reduced-density amorphous InGaZnO<sub>4</sub> (ρ = 4.75 g cm⁻³), O atom (bonded to 1 In, 1 Ga and 1 Zn; 3.28 Å from the defect) at an O vacancy (charge +2; the missing O was bonded to 1 In and 3 Zn; nearest metals In at 2.0 Å, Zn at 2.0 Å, Zn at 2.3 Å, Zn at 3.1 Å and Zn at 3.2 Å) by DFT-r2SCAN (remark: such values missed their lab check; a learned potential made the glass) => quadrupole coupling C_Q of ¹⁷O 4.34 MHz, field-gradient asymmetry η 0.65